Calculated properties

hexagonal Nb₃AsTe₃ (space group P6₃/m, No. 176), Te-site I (I_Te), 1 out of 18; HSE06; substitution energy 0.56 eV
Cu2In2S3Te (space group C2), Cd substituting for Cu, 1 in 8; r2SCAN; substitution energy 0.38 eV
MgTi3C (space group Pm-3m), Cu substituting for Mg, 1 in 7; r2SCAN; substitution energy -0.13 eV
hexagonal Ta₂Zr₃Ge₃ (space group P6₃/mcm, No. 193), Zr-site Y (Y_Zr), 1 out of 12; r²SCAN+rVV10 (remark: doubtful: it includes the strain energy of another functional's geometry); substitution energy 0.14 eV
rhombohedral Al₂TaTi₄C₃ (space group R3m, No. 160), C-site Cl (Cl_C) (site 3 of 3), 1 out of 12; HSE06 (remark: doubtful: it includes the strain energy of another functional's geometry); substitution energy 1.99 eV
Au2CuIn (space group I-4m2), Pb substituting for In, 1 in 9; PET-OMat-S (machine-learned potential); substitution energy 0.90 eV
monoclinic Al₅Co₆Fe (space group C2/m, No. 12), Al-site Cd (Cd_Al) (site 3 of 3), 1 out of 15; HSE06 (remark: doubtful: it includes the strain energy of another functional's geometry); substitution energy 2.50 eV
chalcopyrite CdSiAs₂ (space group I4̄2d, No. 122), Cd-site Pd (Pd_Cd), 1 out of 10; PBEsol; substitution energy 0.56 eV
layered NbLiO₂, Li-site Pt (Pt_Li), 1 out of 8; PBEsol; substitution energy 5.94 eV
cubic Cr₂₃C₆ (space group Fm3̄m, No. 225), Cr-site Mg (Mg_Cr) (4-fold site), 1 out of 23; PET-OMat-S (machine-learned potential); substitution energy 1.61 eV
L12 Rh₃V, Rh-site Au (Au_Rh), 1 out of 24; r2SCAN; substitution energy 0.83 eV
trigonal SnInBaH (space group P3m1, No. 156), In-site Ge (Ge_In), 1 out of 9; r2SCAN (remark: doubtful); substitution energy 0.80 eV
tetragonal ordered Ba₀.₅Ca₀.₅Au (space group P4/mmm, No. 123), Ca-site Zr (Zr_Ca), 1 out of 8; PBEsol; substitution energy 0.77 eV
triclinic HgSn₂Pb₃Te₆ (space group P1̄, No. 2), Te-site Sb (Sb_Te) (next to 3 Pb and 3 Sn), 1 out of 18; PBEsol; substitution energy 0.88 eV
trigonal SnIrLa (space group P31m, No. 157), Sn-site Zn (Zn_Sn), 1 out of 9; PBEsol; substitution energy 1.10 eV
Ruddlesden–Popper Sn₂Ba₃O₇, Sn-site vanadium, 1 out of 4; r2SCAN; substitution energy -2.30 eV
trigonal TaHf₃S₇Se (space group P3m1, No. 156), S-site Br (Br_S) (site 4 of 7), 1 out of 28; BEEF-vdW (remark: doubtful: it includes the strain energy of another functional's geometry); substitution energy -0.43 eV
bcc Fe (space group Im3̄m, No. 229), substitutional Mg (Mg_Fe), 1 out of 32; r²SCAN+rVV10; substitution energy 1.00 eV
monoclinic CuH₆N₂Br (space group C2/c, No. 15), Cu-site Zn (Zn_Cu), 1 out of 4; PBEsol+D3(BJ) (remark: doubtful: it includes the strain energy of another functional's geometry); substitution energy 1.16 eV
wurtzite-kesterite ZnAg₂SiS₄, S-site As (As_S) (site 2 of 4), 1 out of 16; LDA (remark: doubtful: it includes the strain energy of another functional's geometry); substitution energy 2.14 eV
hexagonal GaMg₂ (space group P6₃/mmc, No. 194), Mg-site Li (Li_Mg), 1 out of 36; MS0 (remark: doubtful: it includes the strain energy of another functional's geometry); substitution energy -0.08 eV
WAs2 (space group C2/m), Ir substituting for W, 1 in 12; PBEsol; substitution energy 0.47 eV
orthorhombic Sn₃Cu₄AuLa₂ (space group C222, No. 21), Cu-site Fe (Fe_Cu) (site 1 of 3), 1 out of 12; r2SCAN; substitution energy 0.74 eV
tetragonal Al₂Ti (space group I4₁/amd, No. 141), Ti-site W (W_Ti), 1 out of 8; PBEsol; substitution energy 1.37 eV